Simulation summary

With HSE06, we obtain for a nitrogen–magnesium defect pair (N_O–Mg_Hf) in m-HfO2 a binding energy E_b (Mg_Hf^× + N_O^•• ⇌ (Mg_Hf–N_O)^••, energy released on pairing) of 3.39 eV, a binding energy E_b (Mg_Hf′′ + N_O^•• ⇌ (Mg_Hf–N_O)^×, energy released on pairing) of 1.82 eV and a binding energy E_b (Mg_Hf′′ + N_O′ ⇌ (Mg_Hf–N_O)′′′, energy released on pairing) of -0.75 eV.